t-Se, under 1.5 GPa / MACE-MPA-0 (machine-learned potential) (remark: doubtful: it includes the strain energy of another functional's geometry) / enthalpy relative to the P3121 structure: -0.09 meV/atom
stishovite (SiO₂) in P4₂/mnm, no. 136, under 9 GPa / DFT-PBE (remark: doubtful: it includes the strain energy of another functional's geometry) / enthalpy relative to the P3121 structure: -59.79 meV/atom
AlSbO₄ in C222₁, no. 20, under 1.5 GPa / DFT-PBE / enthalpy relative to the P3121 structure: 21.25 meV/atom
BPO₄ in P3₂21, no. 154, under 15 GPa / DFT-PBEsol / enthalpy relative to the P3121 structure: 0.000 meV/atom